Formula & System & Method & Remark & Result \\
\hline
amorphous SiO$_{2}$ with an areal fluorine density of 4.1 atoms/nm² & etch step (*O)SiF3 + COF2(g) → *OCOF + SiF4(g) (COF2 breaking the last Si-O back bond; once the site has reacted with 2 HF), initial d(Si-F) = 1.56, 1.57, 1.57 Å and d(Si-O) = 1.60 Å at the reacting Si, 1.60 Å bond broken, cell area 1.45 nm² & RPBE//r²SCAN+rVV10 & not checked against measurements; one patch of a glass that a learned potential made; one site of one small amorphous model; the surface is metastable, as it has a lower form & reactant adsorption energy (negative if bound) -0.06 eV; ΔE$_{rxn}$ with reactants and products at infinite separation 0.06 eV; reaction energy from separated reactants to separated products at the most favorable site found -0.47 eV; energy of the adsorbed products relative to the separated reactants 0.27 eV \\
bare Ge(111), with adatoms and rest atoms (2×2) & etch step PF3(g) → F (on 1 Ge) + PF2 (on 1 Ge) (PF3 breaking its P-F bond), cell area 1.66 nm² & r²SCAN+rVV10 & not checked against measurements & reactant adsorption energy (negative if bound) -0.31 eV; energy change on forming the product from the separated reactants -0.19 eV \\